First-principles data

[HSE06+D3] AgAuP2O4 (Pm), 1 + 1 superlattice: Au–neighbour distance averaged over the 2 closest atoms = 2.169 Å, Ag–neighbour distance averaged over the 2 closest atoms = 2.210 Å
[r²SCAN] VCrN (P-31m), 2 + 2 superlattice: ρ_calc = 6.550 g/cm^3, mean nearest-neighbor separation = 1.941 Å, a-axis lattice constant = 4.819 Å, c-axis lattice parameter = 8.845 Å, Cr–neighbour distance averaged over the 3 closest atoms = 1.934 Å, V–neighbour distance averaged over the 3 closest atoms = 1.971 Å
[TM] MgZnC (#129), 1 + 1 superlattice: me* = 0.32 m_e
[r²SCAN] ordered PtGeTe₀.₅Se₀.₅ (#4), 4 + 4 superlattice: formation energy = -0.53 eV per atom
[vdW-DF3-opt2] Ta₂NiRh (#25), 1 + 1 superlattice: cell volume per atom = 15.0 Å3/atom
[LDA] ordered In₀.₅Ga₀.₅Se, sheet: computed band gap = 1.68 eV
[PBEsol] Zr2HfGeO8 (I-4), 1 + 1 superlattice: photon energy at which the absorption coefficient reaches 10 μm⁻¹ = 4.556 eV, 589 nm reflectivity = 16.30 %, real part of the complex refractive index at 589 nm = 2.354, k (589 nm) = 0.000, real part of the complex refractive index at 193 nm = 2.664, k (193 nm) = 1.033
[PET-OMat-S (machine-learned potential)] TaMnO2F4 (P4/mmm), 1 + 1 superlattice: bulk modulus B = 115 GPa
[r²SCAN] SrCaNi2Sn2Ge4 (Amm2), 1 + 1 superlattice: Ca–neighbour distance averaged over the 17 closest atoms = 3.409 Å
[HSE06] AgInS2 (R3m): average DOS within approximately ±0.4 eV of the Fermi level = 0.090 states/eV per atom
[PBEsol] BaCa₂SnO (#123): cell volume per atom = 25.4 Å3/atom
[PBEsol] ZrScAl (#156), 2 + 2 superlattice: formation energy = -0.34 eV per atom